Computed values

compound; space group; case; experiment; functional; remark; surface energy γ [J m-2]
Zr₂NbC₂N (10-10) surface; P-3m1, no. 164; t_film = 5.6 Å; -; PBEsol; -; 3.6
TaVC (11-20) surface; P3m1, no. 156; t_film = 7.5 Å; -; PBEsol; -; 3.6
PdNiGe2; Pmc21; (010) surface, 6.0 Å film; -; PBEsol; -; 1.7
CoPd2Ni; Pmm2; (110) surface, 8.5 Å film; -; PBEsol; -; 1.8
alpha-tantalum metal (110) surface; -; t_film = 16.3 Å; Ta (bcc, Im-3m): mean surface energy = 2.9 J/m² (best value, extrapolated to 0 K); MACE-MPA-0 (machine-learned potential); -; 2.2
wurtzite magnesia (10-10) surface; P6₃mc, no. 186; t_film = 11.5 Å; MgO (Fm-3m): mean surface energy = 1 J/m² (298 K, in vacuum or inert gas); rigid-ion Morse (force field); -; 1.2
BaZn₂As₂ (010) surface; Pnma, no. 62; t_film = 8.4 Å; -; LDA; -; 0.8
niobia (Nb₂O₅); Pmmn, no. 59; (010)-oriented surface, t_film = 19.3 Å; -; r²SCAN+D3(BJ); -; 0.9
zinc-blende cuprous chloride (110) surface; F-43m, no. 216; t_film = 5.6 Å; -; PET-MAD-S 1.6 (machine-learned potential); -; 0.0
RuCoAl₂ (110) surface; P4/mmm, no. 123; t_film = 4.1 Å; -; SevenNet-l3i5 (machine-learned potential); -; 2.1
body-centered cubic gold (110) surface; -; t_film = 4.6 Å; Au (Fm-3m): mean surface energy = 1.4 J/m² (solid-vapor); PBEsol; -; 1.1
CdZn₂S₂Se (100) surface; I-4m2, no. 119; t_film = 5.9 Å; -; LDA; doubtful: it includes the strain energy of another functional's geometry; 0.6